Calculated properties

Crystal, Space group, System, Method, Substitution energy E_sub [eV]
HfGe, Fm-3m, "Al substituting for Ge (Al_{Ge}), 1 of 16 replaced", N12, 1.55